Compound, Case, Method, Remark, Result
(101̄1)/(101̄1) symmetric tilt interface with common [12̄10] axis between two grains of hcp Hf, -, RPBE, not checked against measurements, work of separation 3.15 J/m²
the gas-phase dissociative electron attachment e⁻ + SnI4 → SnI3 + I⁻, -, ωB97M-V//ωB97X-D3(BJ), not checked against measurements, thermochemical threshold energy at 0 K -0.72 eV
amorphous In-Zn-O with In:Zn = 5:1, metal atom (of those within 4 Å) whose 1s level changes most at interstitial H (charge +1), HSE06 on r2SCAN geometries, "such values missed their lab check, which had only other elements; a learned potential made the glass", size of the quadrupole coupling C_Q of ¹¹⁵In (mean over 5 sites where that is In) 251 MHz; size of the quadrupole coupling C_Q of ¹¹⁵In (lowest of 5 sites where that is In) 138 MHz; size of the quadrupole coupling C_Q of ¹¹⁵In (highest of 5 sites where that is In) 333 MHz; scatter (1σ) of the size of the quadrupole coupling C_Q of ¹¹⁵In (over 5 sites where that is In) 79 MHz
clean Ru(0001), "Ti atom (in ClTi; bonded to Cl, and to 3 Ru of the surface) of the adsorbed product of the step TiCl2* → TiCl* + Cl* (earlier: TiCl4 dissociates at its bond to Cl, then the fragment gives Cl to the face), surface coverage 0.99 nm⁻²", PBEsol ΔSCF on r2SCAN+rVV10 geometries, "its lab check passed, but had no case like this; its calibration, in a metal, may not carry over; the product may have lower forms; less sure for a transition metal in a compound", "core-level Ti 2p3/2 binding energy (from the Fermi level, calibrated to one measured line) 454.16 eV"